DFT results

the gas-phase reaction Al(N(CH3)2)2Cp → Al(CH3NCH2)Cp + HN(CH3)2 was studied in RPBE//PBE0-D3(BJ) (remark: not checked against measurements), where its reaction enthalpy at 298 K equals 178.0 kJ mol⁻¹.
O interstitial in low-density amorphous InGaZnO4 (4.75 g/cm³) (at a site where it rests at charge 0 as a peroxide ion, with O bonded to Ga at 1.91 Å, In at 2.21 Å, and O bonded to Zn at 2.06 Å, In at 2.22 Å, Fermi level at the conduction band minimum, against ½O2) was studied in DD-PBE0 (remark: a learned potential made the glass; not checked against measurements, and a related check on crystals missed; one site in one model), where its charged-state formation energy (q = 0) equals 0.79 eV and its charged-state formation energy (q = -2) equals -2.61 eV.
Within rev-vdW-DF2, gaseous Al(C7H9O2)3 (C7H9O2 has SMILES CC(=O)C1=C([O-])CCC1) (from the crystal with space group P21/c, 4 formula units per primitive cell) is found to have a molecular dipole moment of 0.57 D and an average Al–O bond length of 1.902 angstrom.
Nb_Zr in baddeleyite (zirconium(IV) oxide) (energetically preferred configuration in each charge state) was studied in DD-r2SCAN (remark: the supercell may bias an open shell's anisotropy; not checked against measurements), where its linear strain dependence of the formation energy under in-plane biaxial tension on (001), defect charge -1, Fermi level pinned at the valence band edge equals -51 meV/% and its strain coefficient of the formation energy for uniaxial stress along [100], tension positive, charge state q = -1, EF = VBM equals -59 meV/%.
Within r2SCAN on HSE06 geometries, V_Zn-Mg_Zn in wurtzite zinc monoxide in #186 (charge +1, spin 3/2, about Cs symmetry, nucleus: Zn with 4 O at 1.94 to 2.00 Å, 2.0 Å from the atom with the most spin, mean of 2 alike, the lower in isotropic coupling's size of 2 such) is found to have a ⁶⁷Zn electric quadrupole coupling e²qQ/h of 12.9 MHz and an atomic spin population (Voronoi partitioning) of 0.013 electrons.
polar orthorhombic (Pca21) HfO2 with Co on 9.38% of the cation sites and compensating vacancies on 4.69% of the O sites (stress-free, one quasi-random Hf29Co3O61 cell, lowest unconstrained path found for polarization reversal in 32 formula units) was studied in HSE06 on r2SCAN+rVV10 geometries (remark: not checked against measurements), where its ferroelectric switching energy barrier equals 17.9 meV per formula unit.
Within optB88-vdW//rev-vdW-DF2, CH3NC(CH3)O* dissociation to CH3C(O)NCH2* + H* at the (10-15) surface of ruthenium (remark: the same calculation in rev-vdW-DF2 missed its lab check) is found to have a forward barrier Ea,fwd, referenced to the adsorbed reactant of 0.86 eV.
gaseous Fe(CO)3(NMe3) (name: tricarbonyl(trimethylamine)iron) was studied in ωB97M-V//ωB97X-D3(BJ) (remark: a ground state's spin is unsure), where its ΔE_relax (cation, neutral geometry → cation geometry) equals -0.70 eV.
Within r2SCAN+rVV10//rev-vdW-DF2, Ti(NH2)I adsorbed on N/Ti-terminated TiN(100) (remark: the same calculation in rev-vdW-DF2 missed its lab check) is found to have a formation energy relative to Ti(s), HI(g), NH3(g) and H2(g) of -3.21 eV.
the reaction Ru(acac)3(g) + SiH4(g) → RuSi(s) + 3 CH3CHO(g) + 3 C2H4(g) + 3 CO(g) + 1/2 H2(g) (acac: acetylacetonate) was studied in rev-vdW-DF2 (remark: this method missed its lab check, putting depositions too far uphill), where its electronic energy of reaction equals 4.51 eV, its Gibbs free energy of reaction at 200 °C and 1 bar partial pressure of each gas equals -1.83 eV, its Gibbs free energy of reaction at 300 °C and 1 bar partial pressure of each gas equals -3.05 eV and its Gibbs free energy of reaction at 400 °C and 1 bar partial pressure of each gas equals -4.26 eV.
the elementary step SiH2CH3* + * → SiHCH3* + H* on Mo3Si(110) with Si termination was studied in optB88-vdW//rev-vdW-DF2 (remark: the same calculation in rev-vdW-DF2 missed its lab check; the top lies below the separated reactants or products), where its forward barrier Ea,fwd, referenced to the adsorbed reactant equals 0.10 eV.
Within PBEsol, Ruddlesden-Popper Sr4Ti3O10 with 2 Al for Ti and 1 O vacancy in 2 formula units (lowest arrangement found, stress-free, space group Amm2, the ideal Ruddlesden-Popper cell's axes a ≤ b, single domain at 0 K and fixed strain) (remark: the same calculation in r2SCAN+rVV10 missed its lab check) is found to have a ΔD/(ε0 ΔE) along b between E = ±1 MV/cm of 52.2, an induced polarisation along the b axis at 1 MV/cm of 4.53 μC cm⁻² and a b-axis energy storage density (ESD) at 1 MV/cm of 2.22 J/cm³.
Within ωB97M-V//ωB97X-D3(BJ), the gas-phase dissociative electron attachment e⁻ + GeMe2F → GeMe2⁻ + F (remark: not checked against measurements) is found to have a thermochemical onset at 0 K of 3.84 eV.
N_i-As_Si in elemental silicon-I (charge 0, Cs symmetry, local vibrational mode: the 3rd highest of 3) was studied in r²SCAN, where its harmonic wavenumber equals 574 cm^-1, its harmonic frequency calculated in the 64-atom host supercell with one k-point equals 575 cm^-1, its localised-mode wavenumber in the harmonic approximation for ¹⁵N rather than ¹⁴N on the defect's N site equals 571 cm^-1 and its harmonic LVM frequency ω with one ³⁰Si instead of ²⁸Si at a distance of 1.80 Å from the defect N atom equals 564 cm^-1.
Within ωB97M-V/C-PCM//B3LYP-D4, Si–N bond cleavage by aqueous OH⁻ in the silicon nitride cluster model Si(NHSiH3)F2-NHSiH3 (3 extra explicit H2O, [etchant] = 1 M, associative pathway) (remark: this method missed its lab check; in ωB97M-V/SMD it lies below a neighboring minimum, so is no barrier from that side) is found to have a TS3 free energy vs. free reactants (H transfer with Si-N bond rupture, 25 °C) of -1.8 kJ mol⁻¹.
Within one-shot HSE06 on r2SCAN+rVV10 orbitals and geometries, a free-standing (111) slab of polar orthorhombic (Pca21) HfO2 with 3 cation layers (c as the polar axis, unpassivated) (remark: not checked against measurements) is found to have an E(parent bulk) − E(monoclinic P21/c bulk) of 71.9 meV per cation.
Si on C's site next to a vacancy of C in C in Fd-3m (in its lowest form at each charge) was studied in DD-r2SCAN, where its (0/-) charge transition level above the VBM equals 1.55 eV, its dε(0/-1)/dP, referenced to the VBM equals -2 meV/GPa and its shift per unit pressure of the (0/-1) trap depth measured from the conduction band edge, EC − ET equals 7 meV/GPa.
Within HSE06, oxygen interstitial near the heterointerface of an amorphous Al2O3 film on amorphous InGaZn4O7 (7.0 Å into the amorphous InGaZn4O7 from interface 2, bonded to 1 In + 3 Zn at charge +2, bonded to 1 Ga + 2 In + 1 Zn at charge -2) (remark: one site in one model; the defect moves or rebonds away from this site; not converged with the cell's size; this method missed its lab check) is found to have an Et − Ev (0/-2), a-InGaZn4O7 of 1.43 eV, a thermodynamic transition level (0/-2), energy below the conduction band minimum of amorphous InGaZn4O7 of 1.04 eV, an Et − Ev (0/-2), a-Al2O3 of 1.73 eV and a thermodynamic transition level (0/-2), energy below the conduction band minimum of amorphous Al2O3 of 3.71 eV.
O bound to the Al vacancy in intermetallic Mo3Al in #223 (relative to the defect-free crystal, O adjacent to 4 Mo, H2O as O source and H2 as by-product, pure Al as reservoir for the removed Al) was studied in r2SCAN+rVV10 on rescaled r2SCAN geometries (remark: not checked against measurements), where its E_sol (no ZPE) equals 4.47 eV and its dissolution energy with r2SCAN zero-point correction equals 4.24 eV.
Within rev-vdW-DF2 on r2SCAN+rVV10 geometries, the reaction Si-O + H2O → Si-OH + H-O of one molecule with one Si-O bond in Y2Si2O7 in the amorphous state (lowest-lying among such bonds considered) (remark: the same calculation in r2SCAN+rVV10 missed its lab check on reaction energies; a learned potential made the glass; the search is unsure in glasses with a metal) is found to have an energy of reaction from the separated gas molecule and glass, negative when energetically favored of -0.84 eV.
the electron-induced cleavage of a free Pt(CO)2(NH3) molecule into neutral Pt(CO)2, the NH3⁺ fragment ion and 2 outgoing electrons was studied in B2GP-PLYP-D3(BJ)//ωB97X-D3(BJ) (remark: not checked against measurements), where its thermochemical onset at 0 K equals 10.55 eV.
Within r²SCAN, an In atom (neighbours O at 2.15, 2.16, 2.22 and 2.23 Å; nearest metal Zn at 2.93 Å; 1.97 Å from the defect) with the most spin in its sphere at an O vacancy (charge +1; the missing O was bonded to 3 In; nearest metals In at 2.0 Å, In at 2.0 Å, In at 2.2 Å, Zn at 3.2 Å and Zn at 3.2 Å) in amorphous indium-zinc oxide (1:5 In:Zn) (remark: not checked against measurements; a learned potential made the glass; it may ionize in a larger cell; this method's Ga and In couplings were 30 to 70% too small in two measured radicals; the isotropic part lacks core polarization; this form is never the stable one in HSE06) is found to have a ¹¹⁵In Fermi contact hyperfine coupling of 2264 MHz, a weakest principal hyperfine coupling to the indium-115 nucleus of 2206 MHz, a principal value of A(¹¹⁵In) with the second-largest magnitude of 2209 MHz and a ¹¹⁵In A-tensor principal value (largest by absolute value) of 2378 MHz.
Al impurity at the bcc-Mo Σ11(332)[1-10] STGB (areal solute density 1/0.93 nm⁻²) was studied in RPBE (remark: the same calculation in r2SCAN missed its lab check), where its minimum segregation energy over all sites, relative to a substitutional site in bulk Mo (negative if bound) equals -0.12 eV.
the reaction Cu(NH2)2(g) + e⁻ → Cu(NH2)(g) + NH2⁻(g) was studied in CCSD(T)//ωB97X-D3(BJ) (remark: not checked against measurements), where its thermochemical onset at 0 K equals 1.92 eV.
Within RPBE//rev-vdW-DF2, the elementary step AlH(CH3)Cl* + * → AlH(CH3)* + Cl* on RuAl(100) with Al termination is found to have a forward barrier Ea,fwd, referenced to the adsorbed reactant of 0.56 eV and a transition-state energy relative to the gas-phase reactant of -1.06 eV.
Within RPBE on r2SCAN+rVV10 geometries, an MFM capacitor at V = 0 (film: Pca21 Hf0.5Zr0.5O2 (001), both electrodes: TiN (111) with Ti termination) (8 cation planes thick, ordered alloy, rock-salt TiN strained to fit the film, abrupt single-domain model, polarization counted from cubic fluorite, with 1 O added for each outermost cation at its top interface, polarized toward the top interface) (remark: not checked against measurements; the reference film became distorted at an interface; includes any change in the interface's reconstruction) is found to have a relative formation energy ΔEf (stoichiometric interface as zero, O2 reservoir at 0 K, uncorrected) of -4.48 eV per O added.
interstitial Ti inside the layer in free-standing monolayer 1T-HfS2 was studied in HSE06 (remark: the same atoms are lower as another defect; such sites, shapes and spins missed their lab check), where its overall spin moment when the charge is 0 equals 0.0 μ_B, its dNN(Ti–S), q = 0 equals 2.35 angstrom and its Bader charge on Ti (q = 0) equals 1.33 e.
Within r2SCAN+rVV10, La-doped wurtzite AlN with La on 8.33% of cation sites ((0001) film, 0% biaxial strain, one Al44La4N48 SQS, single-domain) (remark: this method missed its lab check) is found to have an effective thin-film piezoelectric coefficient d33,f (substrate-clamped, along the surface normal) of 4.46 pm/V.
H2SO4-induced splitting of Ga(OH)2(H2O)-NHGa(OH)2(H2O) (GaN model cluster) at its Ga–N bond under aqueous conditions (3 additional explicit water molecules, 1 M preassociated etchant, incoming ligand binds to the metal first) was studied in ωB97M-V/C-PCM//B3LYP-D4 (remark: this method missed its lab check; the change with temperature is unreliable; the metal has fewer neighbors than in many solids, so may react far more easily than its film; the metal may hold too few waters; ωB97M-V's barriers on metals are below measured ones; forms with a further bridge, which can be much lower, were left out), where its log10 k (Eyring, per bond, k in s⁻¹, 80 °C, 1 M preassociated etchant) equals 4.6 and its log10 k (Eyring, per bond, k in s⁻¹, 160 °C, 1 M preassociated etchant) equals 6.3.
The recoil ejection of GeH2 from the surface of H/Si0.5Ge0.5(100)-(2×1) (1 H per dimer atom) + HF (3.3 nm⁻²) (one run with GeH2 recoiling as a unit at an initial 6.368 eV along the outward normal, bound to the surface by 2 Ge–Si bonds, its Ge starting 3.16 Å below the uppermost atom, 1.22 nm² supercell at 0 K) was studied in r2SCAN molecular dynamics, where its rise in potential energy 13.3 fs into the simulation equals 0.82 eV, its rise in potential energy 28.3 fs into the simulation equals 2.23 eV, its rise in potential energy 46.3 fs into the simulation equals 3.65 eV, its rise in potential energy 74.8 fs into the simulation equals 4.98 eV, its rise in potential energy 141.7 fs into the simulation equals 4.38 eV and its rise in potential energy 222.34 fs into the simulation equals 4.37 eV.
Within ωB97M(2)//PBE0-D3(BJ), the gas-phase reaction NbEt5 + NH3 → NbEt4(NH2) + C2H6 (remark: not checked against measurements; the barrier from the reactants' complex may be much higher) is found to have a one-step barrier height in enthalpy at 298 K with respect to the free reactants of 52.2 kJ mol⁻¹.
the gas-phase abstraction Rh(acac)(cod) + OH → Rh(cyclo[CH2CH2CHCHCH2CHCHCH])(acac) + H2O (acac: acetylacetonate, cod: 1,5-cyclooctadiene) was studied in ωB97X-D3(BJ), where its bond length r(C–H) (reactant 1, reacting bond) equals 1.11 angstrom, its first-reactant Mayer bond order for the C–H bond that undergoes reaction equals 0.94, its Hirshfeld partial charge on the Rh atom of the first reactant equals 0.34 e and its first-reactant Hirshfeld net charge on the reacting C equals -0.07 e.